Calculated properties

Compound, Symmetry, System, Functional, Remark, Result
corundum (alumina), -, "P(i), charge -1", r²SCAN, -, d(P–Al) for the 4th nearest Al atom 2.21 angstrom; P–Al stretching force constant for the 4th nearest Al atom 10.5 eV/Å²
titanium nitride, #225, "ordered alloy with zirconium at a site fraction x = 1/8 on the titanium sublattice, neutral Ti7ZrN8 cell of symmetry Fm-3m", GGA-PBEsol, -, mean a-axis lattice parameter in terms of the host cell 4.255 angstrom
amorphous In-Ga-Zn oxide (In:Ga:Zn = 5:1:6), -, "O vacancy (charge +1; the missing O was bonded to 2 In and 2 Zn; nearest metals Zn at 2.1 Å, In at 2.1 Å, Zn at 2.2 Å, In at 2.3 Å and Ga at 3.7 Å)", LAK on r2SCAN geometries, not checked against measurements; a learned potential made the glass; the structure isn't a minimum in HSE06; it may ionize in a larger cell; this form is never the stable one in HSE06, "rms EPR linewidth ΔB_rms (whole pattern, In, Ga and H hyperfine structure) 265.9 mT; standard deviation of the full EPR spectrum due to In, Ga and H hyperfine splittings excluding the largest-contributing nucleus 30.8 mT; PR_spin (fraction of cell, ≈160 atoms) 0.061"
adsorbed Mg monomer on Ge(100)-(2×1) with one H at each end of every surface dimer, -, -, transition-state theory on r2SCAN+rVV10, this method missed its lab check on barriers, single-path hopping rate in the most favorable direction at 25 °C 3e+09 s⁻¹; single-path hopping rate in the most favorable direction at 100 °C 1.3e+10 s⁻¹; single-path hopping rate in the most favorable direction at 250 °C 6.6e+10 s⁻¹; single-path hopping rate in the most favorable direction at 400 °C 1.6e+11 s⁻¹
amorphous ternary oxide containing indium and gallium in a mole ratio of 3 to 1, -, "O atom (bonded to 3 In; 3.60 Å from the defect) at interstitial H (charge +1; as a hydroxyl; nearest metals Ga at 2.4 Å, In at 2.6 Å, In at 2.7 Å, In at 2.8 Å and In at 3.1 Å)", r²SCAN, "such values missed their lab check; a learned potential made the glass; the sign means little, as η is near 1", ¹⁷O quadrupole coupling C_Q (eQV_zz/h) -4.78 MHz; quadrupolar asymmetry 0.99
single Sn adatom on F-terminated Si(111) (one F per surface Si atom), -, -, r2SCAN+rVV10, a lower site may have been missed; an idealized termination, "nearest F neighbor distance in the transition-state geometry of the most favorable hop 2.47 angstrom; transition-state height above the clean surface's topmost atom, for the lowest-barrier hop 0.79 angstrom; adatom spin moment magnitude (Hirshfeld) at the lowest-barrier hopping saddle point 0.07 Bohr magnetons"
α-cristobalite SiO2(101) with 4.9 single silanols per nm², -, "reaction O-Cu(hfac)* + HCOOH → O-Cu(O2CH)* + Hhfac (co-reactant's ligand exchange; following O-H* + Cu(hfac)2 → O-Cu(hfac)* + Hhfac; the grafted Cu is bonded to one O of the surface), 1.63 nm² cell", ωB97M-V//r2SCAN+rVV10, r2SCAN+rVV10 missed its lab check on barriers; a higher saddle may lie on the way; the saddle may be that of another motion, "activation barrier, largest rise from a minimum to a saddle 1.08 eV; saddle-point energy relative to the separated reactants -0.12 eV; E_rev‡, largest minimum-to-saddle rise 0.12 eV; overall kinetic barrier for reaction and desorption (largest cumulative climb between any state and a later one) 2.08 eV"
exchange reaction Co(CH2CHCH2)(CO)3(g) + Al(C2H5)3(g) → Co(C2H5)(CO)3(g) + Al(CH2CHCH2)(C2H5)2(g), -, -, ωB97X-D3(BJ), -, "TS entropy at 298 K and 1 bar relative to separated reactants (singlet pathway, step 1 of 2) -200.0 J/(mol K); change in zero-point energy from the free reactants to the transition state of step 1 of 2 on the singlet surface 4.7 kJ/mol"
the reaction Al(C2H5)2Cl* → Al(C2H5)Cl* + C2H5* on Al-terminated Ni2Al3(10-11), -, -, optB88-vdW//rev-vdW-DF2, this method puts whole depositions too far uphill, ΔE_rxn (species adsorbed separately) -0.28 eV
HZO, #7, "(Y(Hf) + C(O)) complex, polar orthorhombic phase, Hf and Zr in alternate (001) planes, charge -1, at a 4-fold site of O, C1 symmetry, local vibrational mode: the only one, an asymmetric Zr-C-Hf stretch", r²SCAN, "its lab check passed, but had no case like this", ν_harm 847 cm-1; harmonic vibrational wavenumber after ¹²C → ¹³C isotopic substitution of the defect's C 820 cm-1
gaseous ZrF(NMe2)2, -, name: bis(dimethylamido)fluorozirconium, binary-encounter-Bethe (BEB) theory on G0W0 levels//ωB97X-D3(BJ), not checked against measurements, total electron impact ionisation cross-section at 8 eV 0.502 Å²; total electron impact ionisation cross-section at 10 eV 1.39 Å²; total electron impact ionisation cross-section at 12 eV 2.52 Å²; total electron impact ionisation cross-section at 15 eV 4.66 Å²; total electron impact ionisation cross-section at 20 eV 9.61 Å²; total electron impact ionisation cross-section at 30 eV 16.6 Å²
4H-silicon carbide, #186, "(F(i) + Ga(Si)) complex, 4H polytype, charge -1, spin 1/2, on the hexagonal site of Si, about C1 symmetry, nucleus: C with 4 Si at 1.87 to 1.89 Å, 2.82 Å from the atom with the most spin", PBEsol on HSE06 geometries, this charge is never the stable one, isotropic ¹³C hyperfine coupling constant 19.3 MHz; ¹³C anisotropic hyperfine parameter b (A∥ = a + 2b) 6.43 MHz; atomic spin population (Voronoi partitioning) 0.061 electrons